KCo(HCO$_{2}$)$_{3}$ (C2/c) / r²SCAN+U / cobalt site moment 2.65 μ_B
MnSc$_{2}$PuO$_{8}$ (Cmmm) / r²SCAN / manganese site moment 2.48 μ_B / plutonium site moment 2.15 μ_B
MnFeZnGa (I$\bar{4}$m2) / r²SCAN / manganese site moment 3.32 μ_B / iron site moment 2.40 μ_B / zinc site moment -0.09 μ_B / gallium site moment -0.14 μ_B
Tutton salt Rb$_{2}$Mn(SO$_{4}$)$_{2}$·6H$_{2}$O / r²SCAN+U / manganese site moment 4.27 μ_B
Ag2NbF8 (C2/m) / r²SCAN+rVV10 / silver site moment 0.31 μ_B
Ni$_{2}$PdTe$_{4}$ (Fd$\bar{3}$m) / r²SCAN / nickel site moment 0.19 μ_B
Rb$_{3}$VBr$_{6}$ (P2$_{1}$/c) / r²SCAN+U+rVV10 / vanadium site moment 1.85 μ_B
TiNi$_{14}$Sb (P4/mmm) / r²SCAN / titanium site moment -0.21 μ_B